According to r²SCAN, In3Ga3AlAs7 (space group R3m) (on the lattice of In3Ga3AlSb7) has a lowest optical phonon at the zone centre (negative if imaginary) of 28.09 cm⁻¹.